Computed values

Antisite Si on the N sublattice next to antisite Si on the N sublattice in β-Si3N4 (charge -1, spin 1/2, on the N site with 3 Si at a mean 1.73 Å and the N site with 3 Si at a mean 1.73 Å, about C1 symmetry, nucleus: Si with 3 N at 1.75 to 1.81 Å and 1 Si at 2.17 Å, with the most spin) was studied in r²SCAN on HSE06 geometries (remark: this charge is never the stable one), where its net spin on the atom (in its Voronoi cell) equals 0.242 electrons.

A C atom (bonded to H and 2 C, and to Zr of the surface; one of 3 alike) of intact adsorbed MgCp2 on clean m-ZrO2(-111) (coverage 0.75 per nm²) was studied in r²SCAN ΔSCF on r²SCAN+rVV10 geometries (remark: its lab check passed, but had no case like this; partly dissociated, with a bond stretched by over 18%), where its core-level C 1s binding energy (from the vacuum level of the adsorbate-free surface, calibrated to one measured line) equals 288.95 eV.

Within LAK on r²SCAN geometries, InAlP2 (P-4m2) at a substitutional Mg doping level of 1.4×10²¹/cm³ (12.5% of In positions) (ordered alloy, periodic array of neutral dopants, at the undoped r2SCAN lattice, no spin-orbit coupling) (remark: the same calculation in HSE06 missed its lab check) is found to have an optical effective mass of the holes of 0.803 m_e and a unscreened plasma energy of 1.53 eV.

An O atom (bonded to 2 Ga and 1 Zn; 2.03 Å from the defect) at an O vacancy with one H 3.1 Å away (charge -1; as H on metal; the missing O was bonded to 2 Ga and 1 Zn; the metals nearest to the vacant site are In at 1.8 Å, Zn at 2.1 Å, Ga at 2.7 Å, In at 3.0 Å and Ga at 3.1 Å) in non-crystalline In–Ga–Zn oxide with [In]:[Ga]:[Zn] = 1:1:2 was studied in r2SCAN meta-GGA (remark: not checked against measurements; a learned potential made the glass; it may ionize in a larger cell; metals trap two of the electrons, and in HSE06 such forms are almost never as stable as charge +1; without the cell's charged background, about 0.2 eV higher per unit of positive charge; with the core hole its sign may differ), where its initial-state O 1s binding-energy shift (relative to its element's mean in the defect-free film) equals -0.43 eV and its initial-state O 1s binding-energy shift (relative to the same atom without the defect) equals -0.36 eV.

bond cleavage in adsorbed SiCl3CH3 yielding SiCl2CH3* + Cl* on the Mo/Si termination of tetragonal MoSi2(110) was studied in rev-vdW-DF2 (remark: the saddle has no imaginary mode on a rigid slab), where its Si-Cl distance in the transition state (breaking bond) equals 3.73 Å, its net Bader charge on the adsorbate in the transition state equals -1.09 e and its zero-point correction to the forward barrier equals -0.02 eV.

Within r2SCAN meta-GGA, interstitial Zn in amorphous SiOCN containing 11% H (charge +1, mean over cells' lowest sites) (remark: this method missed its lab check; the glass is a bond-switching model) is found to have a distance from Zn to its nearest atom of 2.04 Å.

Mn on the In site in zinc-blende InP (charge -1, spin 5/2, about Td symmetry, nucleus: In with 4 P at 2.54 to 2.57 Å, 4.14 Å from the atom with the most spin, mean of 12 alike) was studied in DD-PBE0 on HSE06 geometries (remark: the isotropic part lacks core polarization), where its isotropic ¹¹⁵In hyperfine coupling a equals 23.5 MHz and its axial ¹¹⁵In hyperfine coupling b (A∥ = a + 2b) equals 0.88 MHz.

A F self-interstitial next to a F self-interstitial in cubic CaF2 (in its lowest form at each charge) was studied in HSE06 hybrid DFT (remark: the spin is unsure; the supercell may bias an open shell's anisotropy; not checked against measurements), where its lowest principal value of the elastic dipole (positive if it expands the crystal) (charge +1, Fermi level at the valence band top) equals 9.6 eV, its middle principal value of the elastic dipole (positive if it expands the crystal) (charge +1, Fermi level at the valence band top) equals 11.2 eV and its highest principal value of the elastic dipole (positive if it expands the crystal) (charge +1, Fermi level at the valence band top) equals 11.6 eV.

ZrC [Fm-3m] (in shear on (110) along [1-10], other stresses relaxed) was studied in r2SCAN meta-GGA (remark: not checked against measurements; approximate; only a few wavevectors were tested), where its true stress at the first instability (by a soft phonon) equals 17.7 GPa and its engineering shear strain at the first instability equals 10.6 %.

Within r²SCAN + one-dimensional multiphonon theory with HSE06 coupling, substitutional W in diamond (C) (net spin 2 μB at charge 0 and 1 μB at charge -1) (remark: from an extrapolated curve; other routes probably dominate; such values missed their lab check badly, and real capture can be far faster) is found to have a direct multiphonon capture cross-section at 300 K (electron capture at charge 0) of 1.4e-22 cm².

A Cl atom (bonded to Mo, and to 2 Co of the surface; one of 2 alike) of intact adsorbed MoOCl4 on bare Co(0001) (coverage 1.19 per nm²) was studied in PBEsol ΔSCF on r²SCAN+rVV10 geometries (remark: its lab check passed, but had no case like this; at best metastable, as a reacted form is lower), where its core-level Cl 2p3/2 binding energy (from the Fermi level, calibrated to one measured line) equals 198.88 eV.

Ni on the Mg site in MgZnO2 [Pmc21] (an ordered alloy) was studied in r2SCAN meta-GGA, where its distance from the Ni atom to its nearest neighbour, O (charge +1) equals 1.87 Å, its displacement of the Ni atom from the lattice site (charge +1) equals 0.02 Å, its distance from the Ni atom to its nearest neighbour, O (charge 0) equals 1.97 Å and its displacement of the Ni atom from the lattice site (charge 0) equals 0.08 Å.

A surface Al atom (bonded to 4 O, and to O of the adsorbate; 1.6 Å below the adsorbate-free surface's top heavy atom) beside intact adsorbed MeOH on (0001) face of alpha-phase Al2O3, hydroxylated to 5.1 terminally bound and 5.1 bridge-bonded OH per nm² (coverage 0.73 per nm²) was studied in PBEsol ΔSCF on r²SCAN+rVV10 geometries (remark: a bond of the surface opens), where its core-level Al 2p3/2 binding-energy shift (relative to the substrate's own line) equals 0.74 eV.

Within r2SCAN meta-GGA, an extra Ni atom in amorphous Nb2O5 (charge +3, Fermi level at mid-gap, mean over cells' lowest sites) (remark: not checked against measurements; a learned potential made the glass) is found to have a solution energy (against bulk Ni) of -1.00 eV and a solution energy (against a free Ni atom) of -5.59 eV.

Within rev-vdW-DF2, Ru(hfac)2(CO)2 adsorbed on Ru(0001) precovered with 5.0 H per nm² (1.59 nm² cell, hfac: hexafluoroacetylacetonate) (remark: the search may have missed a lower arrangement of the layer) is found to have a shortest bond from adsorbate O to surface Ru of 2.04 Å, a shortest bond from adsorbate C to surface Ru of 2.18 Å, a longest Ru-C bond length within the adsorbate of 1.87 Å, a longest C-O bond length within the adsorbate of 1.42 Å, a longest Ru-O bond length within the adsorbate of 2.18 Å and a longest C-C bond length within the adsorbate of 1.55 Å.

Within optB86b-vdW on r²SCAN geometries, vacancy-assisted Fe migration in RuSi [Pm-3m] (on Ru's site, paired with a vacancy of Ru) (remark: the same calculation in r2SCAN missed its lab check; an upper bound) is found to have an activation energy of diffusion at a fixed vacancy concentration of 3.58 eV.